{"formula": "icosahedral boron arsenide (B₆As)", "case": "interstitial H", "xc": "HSE06", "transition level above valence band (+1/-1) [eV]": 2.72, "transition level below conduction band (+1/-1) [eV]": 0.68}
{"formula": "BeZnGe₂As₄", "sg": "I4̄, no. 82", "case": "Fe-on-Zn substitution", "xc": "HSE06", "transition level above valence band (0/-1) [eV]": 1.16, "transition level below conduction band (0/-1) [eV]": 0.15}
{"formula": "barium tungstate", "sg": "P2₁/c, no. 14", "case": "K-on-Ba substitution, 4e site (0.5, 0.56, 0.85)", "xc": "r²SCAN with HSE06 band edges", "transition level above valence band (+1/0) [eV]": 1.04}
{"formula": "Be₂SnSiAs₄", "sg": "I4̄, no. 82", "case": "Eu-on-Sn substitution", "xc": "HSE06", "transition level above valence band (+1/0) [eV]": 0.07, "transition level below conduction band (+1/0) [eV]": 1.24, "transition level above valence band (0/-1) [eV]": 0.35, "transition level below conduction band (0/-1) [eV]": 0.97, "transition level above valence band (-1/-2) [eV]": 0.92, "transition level below conduction band (-1/-2) [eV]": 0.40}